First-principles data

| crystal | space group | case | method | remark | static relative permittivity | observed |
|---|---|---|---|---|---|---|
| AlInSc2N4 | Pm, monoclinic | [010] axis strained uniaxially by -2% | r2SCAN | - | 11.9 | - |
| NbTaPbO6 | Cm, monoclinic | - | PBEsol | - | 26.5 | - |
| Al2BaSe2Te2 | Cccm, orthorhombic | [100] axis strained uniaxially by +2% | PBEsol | - | 10.3 | - |
| AlZn2CuTe4 | I-42m, tetragonal | - | r2SCAN+D4 | - | 10.3 | - |
| GaInRbCsO4 | I-4, tetragonal | - | r2SCAN | - | 11.3 | - |
| InBa2O3F | P4/nmm, tetragonal | - | PBEsol | - | 25.8 | - |
| Pd2K4SO5 | Cm, monoclinic | - | PBEsol | doubtful | 14.4 | - |
| vacancy-ordered double perovskite caesium hafnium chloride | - | - | r2SCAN+D3(BJ)-ATM | - | 5.6 | - |
| aluminum orthoniobate (AlNbO4) | F-43m, cubic | pressurized to 4 GPa | PBEsol | - | 3.8 | AlNbO4 (C2/m) at ambient pressure: static permittivity 12 (ceramic, microwave frequency) |
| HfCaF6 | C2/m, monoclinic | - | r2SCAN | - | 5.2 | - |
| AcKSe2 | R-3m | -2% biaxial strain in the (0001) plane | r2SCAN | - | 10.6 | - |
| Sr5CdO6 | C2/m | - | PBEsol | - | 24.3 | - |
| α-SrSiO3 | C2/c | +2.4% biaxial strain in the (001) plane | PBEsol | - | 8.3 | unstrained SrSiO3 (C2/c): static permittivity 7 (approximate value) |
| Sc3In3Ga2N8 | P2/m | -2.4% biaxial strain in the (010) plane | PBEsol | - | 51.4 | - |
| Al3Ga2P4As | Imm2, orthorhombic | +1.2% isotropic strain within the (010) plane | PBEsol | - | 11.7 | - |
| Ca4As2BrI | R-3m | +3% shear strain between [11-20] and [1-100] | r2SCAN | - | 12.3 | - |
| ScCuS2 | I-42d, tetragonal | +2.25% shear, axes [001] and [110] | r2SCAN | - | 10.3 | - |
| TiZr2Zn3N6 | P31m, trigonal | - | PBEsol | - | 52.8 | - |
| lithium tetraselenophosphate (Li3PSe4) | I-42m, tetragonal | - | LDA+U | - | 8.0 | - |
| Li4Cs2Br5Cl | I-42m, tetragonal | +3.6% shear, axes [100] and [001] | r2SCAN | - | 5.7 | - |
| 4H-zinc monosulfide | - | - | r2SCAN+D3(BJ) | - | 8.3 | ZnS (phase not stated): static permittivity 8.37 (single crystal) |
| AcInF6 | R-3m | at 8 GPa | PBEsol | - | 15.5 | - |
| ordered Cd0.8Mg0.2Te | Imm2, orthorhombic | - | PBEsol | doubtful | 10.8 | - |
| TaTl2KO4 | Cm, monoclinic | -1.5% biaxial strain in (001), no Poisson relaxation | PBEsol | - | 13.6 | - |
| CdSrS2O8 | R-3, rhombohedral | - | r2SCAN+D4 | - | 8.7 | - |
| Mg3AsClI2 | Pm, monoclinic | - | r2SCAN | - | 6.7 | - |
| Ga2SiSe | I-42d | +0.5% biaxial strain in the (100) plane | PBEsol | doubtful | 16.5 | - |
| Rb4MgP2 | R-3m | - | PBEsol | doubtful | 9.2 | - |
| AuK3SeS | R3c, rhombohedral | - | r2SCAN+D3(BJ) | - | 6.1 | - |
| ordered BeS0.5Se0.5 | I-42d, tetragonal | - | PBEsol | - | 7.6 | - |
| Al2CuSe3I | Cm, monoclinic | pressurized to 4 GPa | r2SCAN | - | 7.8 | - |
| magnesium silicon arsenide (MgSiAs2) | Pna21, orthorhombic | - | r2SCAN+D3(BJ) | - | 10.6 | - |